DFT results

Q: What does DFT (PBE) give for NaZn2Ge2 in I4/mmm?
A: The density ρ is 5.04 g/cm3, the energy above the lowest-energy combination of other phases is -13 meV per atom, the atomisation energy per atom is 2.25 eV per atom and the electronic density of states at the Fermi level N(EF) is 0.22 per eV per atom.

Task: estimate the DFT (r2SCAN) result for NbGaGe in Fdd2.
Answer: density ρ 8.00 g/cm3, energy above the lowest-energy combination of other phases 26 meV per atom, atomisation energy per atom 4.72 eV per atom and electronic density of states at the Fermi level N(EF) 0.30 per eV per atom

Q: What does DFT (r2SCAN) give for LaPd2Al2 in I4/mmm?
A: The density ρ is 6.73 g/cm3, the atomisation energy per atom is 4.69 eV per atom and the electronic density of states at the Fermi level N(EF) is 0.689 per eV per atom.

Q: What does DFT (r2SCAN) give for ThOsI in P-3m1?
A: The density ρ is 9.40 g/cm3, the energy above the lowest-energy combination of other phases is 35 meV per atom, the atomisation energy per atom is 5.95 eV per atom and the electronic density of states at the Fermi level N(EF) is 0.54 per eV per atom.

Task: estimate the r²SCAN+rVV10 result for Cs2LiNbO4 in Cmc21.
Answer: density ρ 4.50 g/cm3, energy above the lowest-energy combination of other phases 5 meV per atom and atomisation energy per atom 5.17 eV per atom

Q: What does r²SCAN+rVV10 give for WSiSe4 in Pca21?
A: The density ρ is 5.48 g/cm3, the energy above the lowest-energy combination of other phases is 32 meV per atom and the atomisation energy per atom is 4.53 eV per atom.

Q: What does DFT (r2SCAN) give for Nb7Bi in Pm-3?
A: The density ρ is 9.46 g/cm3, the energy above the lowest-energy combination of other phases is -3 meV per atom, the atomisation energy per atom is 5.94 eV per atom and the electronic density of states at the Fermi level N(EF) is 0.50 per eV per atom.

Task: estimate the DFT (PBE) result for Ra2Rh5B4 in Fmmm.
Answer: density ρ 9.70 g/cm3, atomisation energy per atom 5.46 eV per atom and electronic density of states at the Fermi level N(EF) 0.46 per eV per atom

Q: What does DFT (r2SCAN) give for KNaAl2Te4 in I422?
A: The density ρ is 4.17 g/cm3, the energy above the lowest-energy combination of other phases is 15 meV per atom and the atomisation energy per atom is 3.16 eV per atom.

Q: What does DFT (r2SCAN) give for WFeGe in F-43m?
A: The density ρ is 11.88 g/cm3 and the atomisation energy per atom is 5.46 eV per atom.

Q: What does DFT (r2SCAN) give for SrZn3O4 in P63mc?
A: The density ρ is 5.26 g/cm3 and the atomisation energy per atom is 4.10 eV per atom.

Task: estimate the DFT (r2SCAN) result for K3Zn2GeAs3 in P3m1.
Answer: density ρ 3.75 g/cm3, atomisation energy per atom 2.51 eV per atom and electronic density of states at the Fermi level N(EF) 0.015 per eV per atom

Q: What does DFT (r2SCAN) give for NaNbSi2O7·3H2O in P1?
A: The density ρ is 2.88 g/cm3, the energy above the lowest-energy combination of other phases is 30 meV per atom and the atomisation energy per atom is 4.99 eV per atom.

Task: estimate the DFT (r2SCAN) result for TlY(TeO3)2 in P21/c.
Answer: density ρ 6.01 g/cm3, energy above the lowest-energy combination of other phases 18 meV per atom and atomisation energy per atom 4.58 eV per atom

Q: What does DFT (r2SCAN) give for PbHfF6 in R-3?
A: The density ρ is 4.88 g/cm3, the energy above the lowest-energy combination of other phases is 63 meV per atom and the atomisation energy per atom is 5.29 eV per atom.

Task: estimate the r²SCAN+rVV10 result for NaGaOSe in P63/m.
Answer: density ρ 3.01 g/cm3, energy above the lowest-energy combination of other phases 30 meV per atom and atomisation energy per atom 3.96 eV per atom